Simulation summary

[r²SCAN+rVV10] P4/nmm LaOCl(001) on I4̄2m Cu₂ZnGeSe₄(001): W_sep = 0.41 J/m2, minimum distance across the interface d_min = 2.63 angstrom, interface dipole potential = -0.25 eV
[r²SCAN+rVV10] Im3̄m Nb(100) on P6̄m2 WN(101̄0): W_sep = 3.99 J/m2, minimum distance across the interface d_min = 2.06 angstrom, CPD = -1.18 eV
[r2SCAN] YSb on a c-BN(110) substrate: interface energy = 2.92 J/m2
[r²SCAN+rVV10] Pnma Ni₂Si(100) on P2₁ HfZrO₄(001) [ferroelectric hafnia (100)] (remark: this method failed a lab check: work of separation): W_sep = 1.81 J/m2
[r²SCAN+rVV10 with HSE06 band edges] Fm3̄m ThP(100) contact on R3m GeTe(112̄0) (remark: this method failed a lab check: a barrier's change between two metals on one substrate): n-type Schottky barrier = 0.31 eV
[r²SCAN+rVV10 with HSE06 band edges] P6₃/mmc Er(0001) contact on F4̄3m GaSb(110) (remark: this method failed a lab check: a barrier's change between two metals on one substrate; 4f levels left out): n-type Schottky barrier = 0.35 eV, p-type Schottky barrier = 0.26 eV
[r²SCAN+rVV10 with HSE06 band edges] Pm3̄m LaMg(110) contact on P6₃/mmc YCuO₂(112̄0) (remark: this method failed a lab check: a barrier's change between two metals on one substrate): n-type Schottky barrier = 1.38 eV, p-type Schottky barrier = 2.55 eV
[r²SCAN+rVV10] Pm3̄m NiAl(110) on F4̄3m CdS(110): minimum distance across the interface d_min = 2.31 angstrom, interface dipole potential = 0.56 eV
[r²SCAN+rVV10 with HSE06 band edges] P3̄m1 CaZn₂As₂(0001)/Pca2₁ HfO₂(100) junction: valence-band edge of the film above that of the substrate = 4.60 eV, conduction-band edge of the film above that of the substrate = -0.23 eV
[r²SCAN with HSE06 band edges] SiO₂ covered by Ni₃W (remark: a learned potential made the glass; doubtful): p-type Schottky barrier = 4.96 eV
[r2SCAN] VZn₃ on a 3C-SiC(110) substrate: interface energy = 2.39 J/m2
[r²SCAN+rVV10] Pm-3m FeRh(110) on I-43d Y2C3(110): W_sep = 2.55 J/m2, minimum distance across the interface d_min = 2.13 angstrom, CPD = 1.99 eV
[r²SCAN+rVV10 with HSE06 band edges] Ni(100)/single-layer h-BN junction: n-type Schottky barrier = 2.192 eV, p-type Schottky barrier = 3.429 eV
[r²SCAN with HSE06 band edges] ZrNi₂Si₂ on a F-terminated diamond(100) substrate (remark: this method failed its lab check): n-type Schottky barrier = 0.64 eV, p-type Schottky barrier = 4.66 eV
[HSE06 + spin-orbit coupling] In₀.₇₅Ga₀.₂₅As₀.₅₆₂₅P₀.₄₃₇₅/InAs heterostructure grown on InAs(001): conduction-band edge of the second layer above that of the first layer = -0.216 eV, valence-band edge of the first layer above that of the second layer = -0.004 eV, calculated Eg(first layer) = 0.520 eV, calculated Eg(second layer) = 0.300 eV
[r2SCAN] RhIn on a SiGe(110) substrate: interface energy = 0.18 J/m2